* tetragonal HfTiCu4Al2 (P4/mmm, #123): r²SCAN occupation n_3p per Al atom 2.8, occupied Al 3p band center relative to the Fermi level -3.67 eV
* Ag4Cu6F19 (I23): r2SCAN shifted to the HSE06 gap refractive index n (λ → ∞) 2.63, electronic contribution to the dielectric constant 6.90, real part of the complex refractive index at 589 nm 1.36, direct absorption onset at α = 1 μm⁻¹ 0.80 eV, computed E_onset − E_g 0.01 eV, direct absorption onset at α = 10 μm⁻¹ 0.82 eV
* orthorhombic NiPd3Te2 (Ibam, #72): HSE06 computed VBM–CBM gap 0.00 eV
* triclinic AuSnF6 (P-1, #2): HSE06 largest sphere-integrated Au moment magnitude 0.64 μ_B
* Rb4GeO4 (P21/c): r2SCAN+SOC valence-band spin splitting 0.00 meV, valence-band spin-splitting coefficient α 0.00 eV Å, CB spin splitting 0.00 meV, conduction band spin splitting parameter α_c 0.00 eV Å
* tetragonal BeGa2S4 (I-4, #82): r²SCAN E_form -0.94 eV/atom
* orthorhombic Hf4GaC2 (Cmcm, #63): r²SCAN shortest Hf–C distance 2.26 Å, shortest Hf–Ga distance 2.69 Å
* tetragonal TbFe2Si2 (I4/mmm, #139): r²SCAN Fe local moment (4f moments not included) 2.61 μ_B, Si local moment (4f moments not included) -0.06 μ_B
* monoclinic Ta2MoS6 (C2/m, #12): r2SCAN+rVV10 main component V_zz of the EFG tensor at Ta -14.5 ×10²¹ V/m², asymmetry parameter of the electric field gradient at Ta 0.30, Ta quadrupolar coupling constant C_Q (absolute value) 1113 MHz, maximum tantalum nuclear quadrupole resonance (NQR) frequency 236 MHz, main component V_zz of the EFG tensor at Mo -10.4 ×10²¹ V/m², asymmetry parameter of the electric field gradient at Mo 0.22
* monoclinic RbTlSiSeS2 (C2/m, #12): r2SCAN+rVV10 main component V_zz of the EFG tensor at Si -2.52 ×10²¹ V/m², asymmetry parameter of the electric field gradient at Si 0.96, main component V_zz of the EFG tensor at Se 23.8 ×10²¹ V/m², asymmetry parameter of the electric field gradient at Se 0.15
* Y3Zr2Sb3 (P63/mcm): r2SCAN+rVV10 total DOS at the Fermi energy calculated with SOC 0.52 per eV per atom
* orthorhombic La4Pd3Ag (Pmm2, #25): r²SCAN elastic stiffness constant C44 23.1 GPa, elastic stiffness constant C55 11.2 GPa, elastic stiffness constant C66 18.7 GPa
* Sr2Zn2Sn3 (Cmcm): r²SCAN main component V_zz of the EFG tensor at Zn -2.85 ×10²¹ V/m², asymmetry parameter of the electric field gradient at Zn 0.51, Zn quadrupolar coupling constant C_Q (absolute value) 8.41 MHz, maximum zinc nuclear quadrupole resonance (NQR) frequency 2.41 MHz
* monoclinic Ba5Bi2O10 (Cc, #9): HSE06 computed smallest direct band-gap energy E_g,dir 2.83 eV, computed band gap in the presence of spin-orbit coupling 2.82 eV, computed smallest same-k valence-to-conduction gap with SOC 2.87 eV
* orthorhombic La2RhIrGe2 (Pmc21, #26): r²SCAN occupation n_5d per Ir atom 8.0, occupied Ir 5d band center relative to the Fermi level -2.66 eV, occupation n_4s per Ge atom 1.4, occupied Ge 4s band center relative to the Fermi level -8.90 eV, occupation n_4p per Ge atom 2.7, occupied Ge 4p band center relative to the Fermi level -3.02 eV
* trigonal Rb3Zn2MnF9 (P-3m1, #164): r2SCAN+U E_form -2.90 eV/atom